First-principles data

gas-phase reaction e + TeOBr<sub>2</sub> → TeBr<sub>2</sub> + O⁺ + 2e by B2GP-PLYP-D3(BJ)//ωB97X-D3(BJ) (remark: not checked against measurements) → thermochemical threshold energy at 0 K 17.22 eV
barium-doped Hf<sub>0.5</sub>Zr<sub>0.5</sub>O<sub>2</sub>, monoclinic P21/c polymorph, 3.12% cation-site substitution, 1.56% of O sites vacant as compensation, +2% biaxial strain relative to the polar phase's (111) plane, lowest-energy orientation for this phase, one Zr<sub>16</sub>Hf<sub>15</sub>BaO<sub>63</sub> SQS cell by LDA (remark: not checked against measurements) → mean static permittivity (at fixed strain) 19.7, static permittivity normal to the film (at fixed strain, with its long axis at about 55° to the film's normal, its twofold axis at about 55° to the film's normal and the normal within its obtuse angle) 20.7, mean optical permittivity 5.29, lowest principal static permittivity (at fixed strain) 16.8, middle principal static permittivity (at fixed strain) 20.9, highest principal static permittivity (at fixed strain) 21.5